Simulation summary

Compound; Space group; Theory; ΔE_f [eV per atom]
orthorhombic BaAcSiO3N; Pnma; SCAN; -2.90